DFT results

1. an adlayer of TiCp on Si/Ti-terminated C54-TiSi2(131) (axes a < b < c), 1.84 nm² cell: optB88-vdW//rev-vdW-DF2 (remark: not checked against measurements) mean formation energy per adsorbate (3.8 per nm², against Ti(s), CH4(g) and H2(g)) 3.68 eV, mean formation energy per adsorbate (4.3 per nm², against Ti(s), CH4(g) and H2(g)) 3.99 eV, mean formation energy per adsorbate (5.4 per nm², against Ti(s), CH4(g) and H2(g)) 4.47 eV
2. a bilayer of HfSSe (S-Hf-Se from the bottom) on SnS2 in AbC BaC stacking, sites lettered from the bottom, anions in capitals, strained to a common lattice: optB86b-vdW (remark: not checked against measurements) valence band maximum relative to the vacuum above -5.876 eV, conduction band minimum relative to the vacuum above -5.396 eV
3. α-alumina, molybdenum at an interstitial site (Mo_i), charge +1, spin 1/2, about Ci symmetry, nucleus: Al with 6 O at 1.83 to 2.00 Å, 2.85 Å from the atom with the most spin, mean of 2 alike: hybrid DFT (HSE06) (remark: the isotropic part lacks core polarization) isotropic ²⁷Al hyperfine coupling a 4.37 MHz, axial ²⁷Al hyperfine coupling b (A∥ = a + 2b) 0.56 MHz
4. ordered Hf0.5Zr0.5O2 (#7), platinum incorporated on the hafnium sublattice (Pt_Hf), polar orthorhombic phase, Hf and Zr in alternate (001) planes, charge +1, spin 1/2, about C1 symmetry, nucleus: Pt with 6 O at 1.92 to 2.06 Å, part of the defect, 1.92 Å from the atom with the most spin: r²SCAN on HSE06 geometries (remark: transition-metal guests' couplings missed their lab check; much of the isotropic part may be the PAW potential's error; the orbital term is left out, and may be large; in a test radical the isotropic part was over 25% off the all-electron value) isotropic ¹⁹⁵Pt hyperfine coupling a -408 MHz
5. amorphous In-Zn-O with In:Zn = 5:1, In atom (bonded to 5 O; 3.86 Å from the defect) at an O vacancy holding two H (charge +2; as one H on metal and a hydroxyl; the missing O was bonded to 3 In; nearest metals In at 2.0 Å, In at 2.3 Å, In at 2.7 Å, Zn at 2.8 Å and In at 3.5 Å): LAK on r²SCAN geometries (remark: such values missed their lab check, which had only other elements; a learned potential made the glass) quadrupole coupling C_Q of ¹¹⁵In 124 MHz
6. aqueous oxidation of the Si-Si bond of SiH2(NH2)-SiH3 (a cluster model of silicon-rich nitride) by HO2⁻, 3 additional explicit water molecules, 1 M etchant, stepwise oxidation: r²SCAN-D4/SMD//B3LYP-D4 (remark: this method missed its lab check) Gibbs energy of the product complex relative to the separated reactants (25 °C) -525.2 kJ/mol
7. zinc-blende GaAs (F-43m), Sn on Ga's site next to a vacancy of As, net spin 1 μB at charge +1 and 0 μB at charge 0, in a metastable form at charge +1: DD-r²SCAN (remark: one charge is never the lowest (negative U)) mass-weighted displacement ΔQ between the charge states (+1/0) 10.68 amu^½ Å, largest displacement of an atom between the charge states (+1/0) 0.91 Å
8. regular Si atom (as a self-trapping site) near the interface of Si4O5N2 on Si(001), 1.8 Å into the amorphous Si4O5N2 from interface 1, at a site bonded to 4 N, Fermi level at the VBM of Si: hybrid DFT (HSE06) (remark: one site in one model; not checked against measurements) formation energy from the neutral site as built (charge 0) 0.00 eV